Computed values

- reaction SiCl2OH* → SiCl2* + OH* on Mo/Si-terminated tetragonal MoSi2(110): optB88-vdW//rev-vdW-DF2 (remark: the same calculation in rev-vdW-DF2 missed its lab check) activation barrier from the adsorbed reactant 0.64 eV
- amorphous SiN:H network in which H makes up 20% of the atoms (Si44N62H26 cell), reaction Si-N + H2S → Si-SH + H-N of one molecule with one Si-N bond, minimum encountered when sampling such bonds: rev-vdW-DF2 on r²SCAN+rVV10 geometries (remark: barely checked against measurements; the glass is a bond-switching model; probably about 0.2 eV too low, to judge by coupled cluster on molecules; includes a lasting rearrangement of the glass) transition-state energy (relative to the free gas and the empty glass) 0.20 eV
- Lu5Ge3 [P6_3/mcm], at the r2SCAN equilibrium geometry: GGA-PBEsol mean Fermi velocity 3.15 ×10⁵ m/s
- amorphous InGaZnO4 with a low mass density of 5.53 g cm⁻³, In atom (with a share of the trapped electrons; neighbours O at 2.11, 2.25, 2.34 and 2.50 Å; nearest metal In at 3.25 Å; 2.19 Å from the defect) at an O vacancy (charge 0; the missing O was bonded to 1 In, 1 Ga and 1 Zn; nearest metals Zn at 2.2 Å, In at 2.2 Å, Ga at 2.6 Å, Zn at 3.2 Å and Zn at 3.3 Å): LAK on r²SCAN geometries (remark: such values missed their lab check, which had only other elements; a learned potential made the glass; it may ionize in a larger cell) quadrupole coupling C_Q of ¹¹⁵In -270 MHz, field-gradient asymmetry η 0.39
- O vacancy with added NH near the a-SiO2/a-InGaZnO4 interface, 3.3 Å deep in a-InGaZnO4, measured from interface 1: HSE (remark: one site in one model; the passivant doesn't stay bonded at the defect; includes a wider rearrangement of the stack; an unsure charge correction; this method missed its lab check) transition level above valence band of amorphous InGaZnO4 (+4/+2) 1.44 eV
- HfO2(-111) (monoclinic, hydroxylated, 2.3 terminal OH nm⁻² + 2.3 bridging OH nm⁻²), surface Hf atom (bonded to 6 O, and to N of the adsorbate; 1.5 Å below the adsorbate-free surface's top heavy atom) beside intact adsorbed NEt3, surface concentration Γ = 0.76 nm⁻²: r²SCAN ΔSCF on r²SCAN+rVV10 geometries (remark: its lab check passed, but had no case like this; less sure for a transition metal in a compound) core-level Hf 4f7/2 binding-energy shift (relative to the substrate's own line) 0.23 eV, initial-state part of the Hf 4f7/2 shift (relative to the substrate's own line) 0.22 eV, final-state (screening) part of the Hf 4f7/2 shift (relative to the substrate's own line) 0.01 eV
- substitutional Sb on the Si site at the Si-terminated CoSi2(111)/N-terminated WC-type TaN(0001) coincidence interface, site of lowest segregation energy, one solute atom per 0.86 nm², near-coincidence match of 7:12 surface cells, in-plane rotation 10.9°, misfit accommodated by straining TaN -2.2% and -2.2%: r²SCAN (remark: an idealized interface, with no sites tried inside the TaN; a lower structure may exist; the clean interface may be only metastable) shortest Sb-Co distance from the solute 2.47 Å, shortest Sb-Si distance from the solute 2.78 Å, shortest Sb-N distance from the solute 2.87 Å, Bader charge of the Sb solute 0.23 e, Voronoi volume of the Sb solute 15.9 Å³
- aqueous cleavage of the Si-O bond of Si(OH)2-O in the ring Si(OH)2O(Si(OH)2O) (a cluster model of strained SiO2) by F⁻, 3 extra explicit H2O, [etchant] = 1 M, associative pathway: ωB97M-V/SMD//B3LYP-D4 (remark: this method missed its lab check) Gibbs energy of the reactant complex relative to the separated reactants (25 °C) 1.2 kJ/mol, Gibbs energy of the first transition state relative to the separated reactants (Si-F forms, 25 °C) 20.2 kJ/mol, Gibbs energy of the intermediate relative to the separated reactants (adduct, 25 °C) -40.7 kJ/mol, Gibbs energy of the second transition state relative to the separated reactants (Si-O breaks, 25 °C) -33.8 kJ/mol, Gibbs energy of the product complex relative to the separated reactants (25 °C) -70.8 kJ/mol
- the hcp Ru(0001) / 4 atomic planes of rock-salt TaC(001) / hcp Ru(0001) junction, listed from the bottom up, matched at 5:3:5 surface cells, strained by up to 2.5%, each crystal's close-packed rows turned from the last one's by 14° then 14°: RPBE (remark: the same calculation in r2SCAN missed its lab check; an idealized interface; a lower structure may exist) work of adhesion (between the TaC and the upper Ru) 2.52 J/m²
- perovskite-type SrTiO3, (110) film at +3% biaxial strain, space group Cc, pseudocubic axes a ≤ b: LDA (remark: not checked against measurements; the cell is polar, so this may be a frozen ferroelectric's response; omits the quantum motion that keeps real SrTiO3 non-polar) ionic polarization from formal charges 22.9 μC/cm²
- normal Zn-O bond near the interface of a-Al2O3 on a-InGaZn4O7, 0.2 Å into the amorphous Al2O3 from interface 1, total charge 0, reaction: among the atoms of Zn-O + HF, a step that breaks Zn-O, O-H, O-Al, Al-O, Al-O, Al-O, Al-O and F-H and forms Ga-O, O-Al, O-Al, O-Al, Al-O, Al-F, Al-O, Al-O, Al-O, Al-F, Al-O and O-H: HISS (remark: one path at one site in one model; a more direct path may be much lower; an end point may not be fully relaxed; may include a change elsewhere in the stack; more than one step, with one saddle converged; the products have a lower arrangement; not checked against measurements) reverse barrier 0.98 eV
- gaseous Mo(CO)3(PH3)⁺, doublet, cation of: tricarbonyl(phosphine)molybdenum: ωB97X-D3(BJ) highest Hirshfeld spin population on one carbonyl ligand 0.07, Hirshfeld spin population on the phosphine ligand 0.04
- bare Si(100) in the p(2×2) buckled-dimer reconstruction, surface Si atom (bonded to 3 Si, and to Cl of the adsorbate; 0.3 Å below the adsorbate-free surface's top heavy atom; one of 3 alike) beside reacted InCl3 (split into In (on Si) and 3 × Cl (on Si)), surface concentration Γ = 0.85 nm⁻²: r²SCAN ΔSCF on r²SCAN+rVV10 geometries (remark: its lab check passed, but had no case like this; other products may be lower) core-level Si 2p3/2 binding energy (from the vacuum level of the adsorbate-free surface, calibrated to one measured line) 105.18 eV, core-level Si 2p3/2 binding-energy shift (relative to the substrate's own line) 0.93 eV, initial-state part of the Si 2p3/2 shift (relative to the substrate's own line) 0.78 eV, final-state (screening) part of the Si 2p3/2 shift (relative to the substrate's own line) 0.15 eV
- CuAu-I ordered InGaAs2 [P-4m2], complex formed by interstitial hydrogen and a vacancy on the indium sublattice, In and Ga in alternate (001) planes (the real alloy is mostly random), charge -2, atom: Ga with 4 As at 2.44 to 2.52 Å, 4.1 Å from the defect: PBEsol ΔSCF on r²SCAN geometries (remark: such values missed their lab check, which had only other elements; one k-point can split like atoms by about 0.3 eV) core-level Ga 2p binding-energy shift (relative to the perfect crystal) -0.54 eV
- gas-phase reaction Ti(CF3)(NMe2)3 → Ti(NMe2)3 + CF3: PBE0-D3(BJ) bond dissociation enthalpy at 298 K 284.6 kJ/mol, reaction entropy at 298 K and 1 bar 187 J/(mol K)
- non-crystalline In-Ga oxide of metal composition In:Ga = 1:1, O atom (neighbours Ga at 1.95 Å (which has 3 O), In at 2.23 Å (6 O), In at 2.23 Å (6 O), In at 2.37 Å (6 O); 2.6 Å from the defect) at an O vacancy (charge 0; the missing O was bonded to 1 In and 2 Ga; nearest metals Ga at 1.7 Å, Ga at 1.7 Å, In at 2.5 Å, In at 2.9 Å and Ga at 3.2 Å), spectral broadening 1 eV, measured ZnO peak used as the energy calibration standard: r²SCAN with a full core hole (remark: such values missed their lab check; a learned potential made the glass) onset of the O K-edge absorption (where the cross-section reaches 0.25 Mb) 531.71 eV, centroid of the O K-edge absorption (over 528 to 548 eV) 537.94 eV, peak energy of the O K-edge absorption (1st of 2 peaks) 532.9 eV, peak energy of the O K-edge absorption (2nd of 2 peaks) 538.9 eV